DFT results

Calculations on a nitrogen-for-arsenic substitution paired with a gallium antisite on the arsenic site (N_As–Ga_As) in gallium monoarsenide (GaAs) (charge -1, Cs symmetry, local vibrational mode: the 2nd highest of 3) with RPBE at r²SCAN's lattice (remark: the cell may be too small) yield a harmonic frequency calculated in the 64-atom host supercell with one k-point of 437 cm⁻¹.